First-principles data

InGaZnO$_4$ quenched into the amorphous state at 270 K ps⁻¹, Ga atom (bonded to 4 O; 3.40 Å from the defect) at interstitial H (charge +1; as a hydroxyl; nearest metals Ga at 2.5 Å, Zn at 2.5 Å, Ga at 2.7 Å, Ga at 3.4 Å and In at 3.4 Å)
functional: LAK on r2SCAN geometries
remark: such values missed their lab check; a learned potential made the glass
⁷¹Ga quadrupolar coupling constant C_Q: -19.8 MHz